Computed values

Mg6Ir5Cu [Cmmm] by DFT (r2SCAN) => cell volume per atom 15 Å³/atom